r2SCAN+rVV10 run on RbSb₂ in No. 12 finished: magnetic moment = 0.00 μB per atom
r2SCAN+rVV10 run on hexagonal antiperovskite LiBa₃N finished: volume = 40.0 Å³ per atom
r²SCAN run on RbScW2O8 in P-3m1 finished: formation energy = -2.69 eV per atom
r²SCAN run on K2Pb(SO4)2 in R-3m finished: magnetic moment = 0.00 μB per atom
r²SCAN run on orthorhombic NaClO4 in Cmcm finished: bulk modulus = 26 GPa
HSE06 under pressure (with r2SCAN's cells and pressures) run on NaN₃ in No. 166 finished: least direct HSE06 gap's slope with the logarithm of the volume = 0.59 eV
HSEsol run on LiAlS2 in I-42d finished: magnetic moment = 0.00 μB per atom
PBE run on TlAuSe in No. 63 finished: magnetic moment = 0.00 μB per atom
r²SCAN run on Mg2Hf5O12 in P-1 finished: bulk modulus = 181 GPa
DD-r2SCANH run on NaCl finished: theoretical band gap = 8.92 eV; vs observed: band gap = 8.5 eV (rock-salt, approximate)
PBE run on ZnTiN2 in Pna21 finished: density = 4.79 g/cm³, energy above competing phases = 13 meV/atom, cohesive energy = 5.08 eV/atom
DD-r2SCANH with spin-orbit coupling run on CsInF₃ in No. 225 finished: excess of the least direct gap over the band gap by DD-r2SCANH = 0.36 eV
r²SCAN run on Be₃Ti₅Ta₂N₉ in No. 160 finished: volume = 9.1 Å³ per atom
r²SCAN run on TlMoO₄ in No. 88, ISPIN = 1 finished: volume = 14.0 Å³ per atom
diffusion Monte Carlo on cohesion (with LDA's fixed nodes) run on ScAlCO in No. 186 finished: cohesive energy by diffusion Monte Carlo = 6.42 eV per atom
PBEsol run on Li₇Pr₂C in No. 10 finished: energy to lift an f electron into the empty bands, in the Hubbard-I limit = 3.1 eV
r²SCAN run on ordered Li₂Cd₃Se₂.₅S₁.₅ in No. 115 finished: theoretical least direct gap = 1.40 eV
HSEsol run on CuAlSnSe₄ in No. 82 finished: theoretical least direct gap = 1.68 eV, density = 5.12 g/cm³, energy above competing phases = 12 meV/atom
r²SCAN run on KBaZn₂As₂ in No. 194 finished: formation energy = -0.71 eV per atom
PBEsol run on TcMnIr₂ in No. 51 finished: largest atomic moment = 2.26 μB, magnetisation = 0.00 T, size of the spin polarisation at Fermi level = 0.0 %
PBE run on Sm₂Ni₂Zn in No. 71 finished: formation energy = -0.41 eV per atom
PBE run on Cr₂O₂(BO₃) in No. 15 finished: bulk modulus = 204 GPa
r²SCAN run on GdAg4Zn in F-43m finished: volume = 19.5 Å³ per atom
r2SCAN+rVV10 run on Li₂CuInAs₂ in No. 122 finished: formation energy = -0.47 eV per atom
r2SCAN+rVV10 run on CsB3O5 in P212121 finished: shear modulus = 18 GPa, Young's modulus = 45 GPa
r²SCAN run on Sc₂RuAu in No. 225 finished: magnetic moment = 0.00 μB per atom
r²SCAN run on YbBeO₂ in No. 14 finished: volume = 11.4 Å³ per atom
PBE run on TiAl₃ in No. 194 finished: bulk modulus = 104 GPa; vs observed: TiAl3 (tI8, I4/mmm): bulk modulus = 105.6 GPa (polycrystal, average of single-crystal constants)
r2SCAN+U run on FeVF6 in Fm-3m finished: largest atomic moment = 4.06 μB, magnetisation = 0.30 T, lead of parallel spins over the best other order = -34.3 meV per magnetic atom
r²SCAN run on CaMnAs₂ in No. 129 finished: theoretical band gap = 0.00 eV
HSE06 run on LiMgAs in No. 166 finished: theoretical least direct gap = 2.62 eV
PBE run on Lu₂IrPt in No. 225 finished: theoretical band gap = 0.00 eV